First-principles data

At the r2SCAN on r2SCAN+rVV10 geometries level, the reaction S-S + CH3OH → S-OCH3 + H-S of one molecule with one S-S bond in amorphous phase of GeS2 (at one 2.05 Å bond picked as typical, with the attacked S bonded to 1 S and 1 Ge, and the leaving S to 1 S and 1 Ge at an angle of 101° to the bond) (remark: not checked against measurements; a learned potential made the glass) shows a ΔE(free molecule + empty glass → pre-reaction complex) of 0.08 eV.

At the r2SCAN+rVV10 level, the reaction Si-N + HBr → Si-Br + H-N of one molecule with one Si-N bond in amorphous phase of Si4O5N2 (at one 1.75 Å bond picked for a low transition state, with the attacked Si bonded to 2 O and 2 N, and the leaving N to 3 Si at angles of 115° and 129° to the bond) (remark: not checked against measurements; a learned potential made the glass) shows a ΔE(free molecule + empty glass → pre-reaction complex) of -0.43 eV.

At the r2SCAN on r2SCAN+rVV10 geometries level, the reaction Zn-O + CH3OH → Zn-OCH3 + H-O of one molecule with one Zn-O bond in amorphous phase of InGaZnO4 (at one 1.99 Å bond picked as typical, with the attacked Zn bonded to 5 O, and the leaving O to 3 Zn and 1 Ga at angles of 101°, 105° and 132° to the bond) (remark: not checked against measurements; a learned potential made the glass; other bonds change too; the search is unsure in glasses with a metal) shows a ΔE(free molecule + empty glass → pre-reaction complex) of 3.88 eV.

At the r2SCAN+rVV10 level, the reaction Si-O + NH3 → Si-NH2 + H-O of one molecule with one Si-O bond in SiO2 (amorphous, densified) (at one 1.63 Å bond picked for a low product, with the attacked Si bonded to 4 O, and the leaving O to 2 Si at an angle of 138° to the bond) (remark: not checked against measurements; the glass is a bond-switching model; other bonds change too) shows a ΔE(free molecule + empty glass → pre-reaction complex) of 0.27 eV.

According to rev-vdW-DF2 on r2SCAN+rVV10 geometries, the reaction La-O + H2 → La-H + H-O of one molecule with one La-O bond in amorphous phase of La2O3 (at one 2.31 Å bond picked as typical, with the attacked La bonded to 5 O, and the leaving O to 4 La at angles of 98°, 103° and 124° to the bond) (remark: not checked against measurements; a learned potential made the glass; other bonds change too; the search is unsure in glasses with a metal) has a ΔE(free molecule + empty glass → pre-reaction complex) of 0.63 eV.

At the r2SCAN+rVV10 level, the reaction Si-H + H2S → Si-SH + H2 of one molecule with one Si-H bond in hydrogenated amorphous silicon, with 10% H (modelled as H12Si108) (at one 1.5 Å bond picked for a low product, with the attacked Si bonded to 1 H and 3 Si, and the leaving H to 1 Si) (remark: not checked against measurements; a learned potential made the glass; other bonds change too; some cells of the glass have a lower form) shows a ΔE(free molecule + empty glass → pre-reaction complex) of -0.33 eV.

At the r2SCAN+rVV10 level, the reaction Si-O + CH3OH → Si-OCH3 + H-O of one molecule with one Si-O bond in amorphous phase of Si2N2O (at one 1.64 Å bond picked as typical, with the attacked Si bonded to 1 O and 3 N, and the leaving O to 2 Si at an angle of 128° to the bond) (remark: not checked against measurements; a learned potential made the glass; other bonds change too) shows a ΔE(free molecule + empty glass → pre-reaction complex) of 0.43 eV.

According to r2SCAN on r2SCAN+rVV10 geometries, the reaction Ti-O + NH3 → Ti-NH2 + H-O of one molecule with one Ti-O bond in amorphous phase of TiSi2O6 (at one 1.79 Å bond picked as typical, with the attacked Ti bonded to 5 O, and the leaving O to 2 Ti at an angle of 120° to the bond) (remark: not checked against measurements; a learned potential made the glass; other bonds change too; the search is unsure in glasses with a metal) has a ΔE(free molecule + empty glass → pre-reaction complex) of -0.37 eV.

At the r2SCAN+rVV10 level, the reaction Ge-Se + HCl → Ge-Cl + H-Se of one molecule with one Ge-Se bond in amorphous phase of GeSe2 (at one 2.5 Å bond picked for a low transition state, with the attacked Ge bonded to 3 Se, and the leaving Se to 2 Ge at an angle of 93° to the bond) (remark: not checked against measurements; a learned potential made the glass) shows a ΔE(free molecule + empty glass → pre-reaction complex) of -0.42 eV.

According to r2SCAN+rVV10, the reaction Al-O + NH3 → Al-NH2 + H-O of one molecule with one Al-O bond in amorphous phase of Al3O3N (at one 1.86 Å bond picked as typical, with the attacked Al bonded to 5 O and 1 N, and the leaving O to 3 Al at angles of 129° and 140° to the bond) (remark: not checked against measurements; a learned potential made the glass; other bonds change too; the search is unsure in glasses with a metal; includes a lasting rearrangement of the glass) has a ΔE(free molecule + empty glass → pre-reaction complex) of 2.18 eV.

At the r2SCAN+rVV10 level, the reaction In-O + H2 → In-H + H-O of one molecule with one In-O bond in amorphous phase of In2O3 (at one 2.24 Å bond picked as typical, with the attacked In bonded to 6 O, and the leaving O to 4 In at angles of 97°, 99° and 111° to the bond) (remark: not checked against measurements; a learned potential made the glass; the search is unsure in glasses with a metal) shows a ΔE(free molecule + empty glass → pre-reaction complex) of 1.39 eV.

According to PBE0-D3(BJ) on r2SCAN+rVV10 geometries, the reaction Si-C + HBr → Si-Br + H-C of one molecule with one Si-C bond in amorphous Si-O-C network in which 9% of the atoms are C and none are H (model stoichiometry Si42C10O64) (at one 1.97 Å bond picked for a low product, with the attacked Si bonded to 3 O and 1 C, and the leaving C to 4 Si at angles of 100°, 110° and 111° to the bond) (remark: not checked against measurements; the glass is a bond-switching model) has a ΔE(free molecule + empty glass → pre-reaction complex) of -0.48 eV.

According to r2SCAN+rVV10, the reaction Mg-O + NH3 → Mg-NH2 + H-O of one molecule with one Mg-O bond in amorphous phase of CaMgSi2O6 (at one 1.96 Å bond picked as typical, with the attacked Mg bonded to 4 O, and the leaving O to 1 Si, 1 Mg and 1 Ca at angles of 104° and 127° to the bond) (remark: not checked against measurements; a learned potential made the glass; other bonds change too; the search is unsure in glasses with a metal) has a ΔE(free molecule + empty glass → pre-reaction complex) of -0.01 eV.

At the r2SCAN on r2SCAN+rVV10 geometries level, the reaction W-O + NH3 → W-NH2 + H-O of one molecule with one W-O bond in amorphous WO3 (at one 1.93 Å bond picked as typical, with the attacked W bonded to 6 O, and the leaving O to 2 W at an angle of 109° to the bond) (remark: not checked against measurements; a learned potential made the glass; its cells are open ones, with large voids; the search is unsure in glasses with a metal) shows a ΔE(free molecule + empty glass → pre-reaction complex) of -0.59 eV.